Formula; System; Functional; Remark; Result
α-quartz SiO₂ (0001), 9.7 F/nm²; "etch step (*O)SiF3 + F(g) → *O• + SiF4(g) (F• breaking the last Si-O back bond, from the Si side; once the site has reacted with 1 HF), 1.44 nm² supercell"; RPBE//r2SCAN+rVV10; not checked against measurements; "ΔE_ads before reaction (negative if bound) -0.01 eV; reaction energy at infinite separation of both reactants and products -1.50 eV; energy of the adsorbed product state with respect to the separated reactants -1.28 eV; energy to desorb the gaseous product -0.22 eV"
fluorinated m-ZrO₂(1̄11) at 18.0 F/nm²; etch step *ZrF4 + *O + HF(g) + HF(g) → *ZrF4-F + *O-H + HF(g) (HF splitting its H-F bond over ZrF4 and O, with a second HF as the proton's relay), initial Zr coordination: O at 1.97, O at 1.99, O at 2.24, F at 2.02, F at 2.07, F at 2.16, F at 2.36 Å, lateral cell area 1.33 nm²; HSE06-D3(BJ)//r2SCAN+rVV10; the surface is metastable, as it has a lower form; "calculated electronic band gap of the thin slab model at the end of the step, including surface states, with any evolved gas removed 5.76 eV; vacuum-aligned highest occupied level of the product slab, free of gaseous products -10.62 eV"
the reaction Ru(cymene)(tmm)* → Ru(cyclo[C(C(CH3)2)CHCHC(CH3)CHCH])(tmm)* + H* on Ru(0001) precovered with 5.0 O per nm²; 1.59 nm² cell, cymene: p-cymene, tmm: trimethylenemethane; rev-vdW-DF2; this method missed its lab check on clean surfaces' barriers; "Ea from the adsorbed reactant 0.56 eV; ΔEa,app (covered − clean), with gas-phase reference states 0.63 eV"
Bi at the Σ19 (331) symmetric tilt boundary about the [11̄0] axis in fcc Cu; solute coverage of one atom per 1.11 nm²; GGA-PBEsol; only its sign in r2SCAN was checked against measurements; ΔW_sep per solute atom (Rice-Wang), solute at the most stable site of either fracture surface, negative for embrittlement -2.06 eV